compound & system & method & remark & k$_{B}$ T² d ln k/dT for the reaction from the adsorbed state at 400 °C [eV] & log10 A (s⁻¹), reaction from the adsorbed state, 400 °C & log10 of the first-order rate constant for reaction of the adsorbed species, in s⁻¹, at 400 °C & base-10 logarithm of the reverse rate coefficient in s⁻¹ at 400 °C & log10 of the fraction of impinging molecules that react at 400 °C \\
\hline
amorphous Ta$_{2}$O$_{5}$ with 4.7 OH/nm² & reaction O-H* + MoO2Cl2 → O-MoO2Cl* + HCl at a full inhibitor layer of bis(dimethylamino)dimethylsilane (bound by SiMe2(NMe2)2 + H* → SiC4H12N* + C2H7N; 3.1 per nm²), less one molecule per cell,, 1.27 nm² cell, gas at 10 Pa & transition-state theory on r2SCAN+rVV10 & not checked against measurements; one patch of a glass that a learned potential made; the slab has a lower form; with estimated vibrations & 0.19 & 11.8 & 10.4 & 10.6 & -3.7 \\